DFT results

## Ag3ZrF7 (R3m)
LDA results
electron effective mass: 0.62 m_e

## F₆LiPbRb (P312, no. 149)
HSE06 results
electron effective mass: 1.08 m_e

## InLaO₆W (P312, no. 149)
r2SCAN results
electron effective mass: 0.84 m_e

## Al₂O₇Si₂ (Fd3̄m, no. 227)
r2SCAN results
electron effective mass: 0.39 m_e

## As₃Be₄Cs (P4/mmm, no. 123), -1.5% uniaxial strain along [001]
PBEsol results
electron effective mass: 0.34 m_e

## K2NiF4-type Ca₂GeO₄, +1.5% biaxial strain in the (100) plane, other dimensions held
PBEsol results
electron effective mass: 0.41 m_e

## KFeSe2 (C2/c)
r2SCAN results
electron effective mass: 3.13 m_e

## RbKSrCr2O8 (R3m), +3% biaxial strain in the (0001) plane
HLE16 results
remark: doubtful
electron effective mass: 5.42 m_e

## C₄H₁₀NO₅Re (Pca2₁, no. 29), at 1.5 GPa
HSEsol+SOC results
remark: doubtful
electron effective mass: 7.13 m_e

## YSc3In2N6 (Amm2), -1.2% biaxial strain in the (001) plane
AM05 results
remark: doubtful
electron effective mass: 0.36 m_e

## H₈NO₂PSi₂ (P2₁/c, no. 14)
HISS results
electron effective mass: 1.31 m_e

## C₁₂H₈AgN₅Se₃ (C2, no. 5)
LDA results
remark: doubtful
electron effective mass: 0.59 m_e